Task: estimate the GGA-PBE result for CdZnSc4O8 (F-43m) (remark: doubtful: it includes the strain energy of another functional's geometry).
Answer: ΔEf -2.86 eV atom⁻¹

Task: estimate the LDA result for Bi2SbSe3 (P3m1).
Answer: ΔEf -0.23 eV atom⁻¹

Q: What does GGA-PBE give for FeCrO3 (R3c)?
A: The ΔEf is -1.63 eV atom⁻¹.

Q: What does SevenNet-0 (machine-learned potential) give for CdHg5S6 (P1)?
A: The ΔEf is -0.19 eV atom⁻¹.

Q: What does GGA-PBE give for Ag5In3O4 (C2/m)?
A: The ΔEf is -0.26 eV atom⁻¹.

Q: What does r²SCAN give for MgZnO2 (Pmn21) (remark: doubtful: it includes the strain energy of another functional's geometry)?
A: The ΔEf is -2.30 eV atom⁻¹.

Task: estimate the GGA-PBEsol result for half-Heusler CoMnTe (remark: doubtful).
Answer: ΔEf -0.08 eV atom⁻¹

Task: estimate the GGA-PBEsol result for Ge2HfN4 (Cc) (remark: doubtful).
Answer: ΔEf -0.58 eV atom⁻¹

Q: What does rev-vdW-DF2 give for WMoSe2Te2 (P3m1)?
A: The ΔEf is -0.36 eV atom⁻¹.

Q: What does RPBE give for LaRu2P2 (I4/mmm) (remark: doubtful: it includes the strain energy of another functional's geometry)?
A: The ΔEf is -0.97 eV atom⁻¹.

Q: What does PET-MAD-S 1.6 (machine-learned potential) give for SnGe3Si (R3m)?
A: The ΔEf is 0.06 eV atom⁻¹.

Task: estimate the GGA-PBEsol result for ZrSiC2 (P3m1).
Answer: ΔEf 0.00 eV atom⁻¹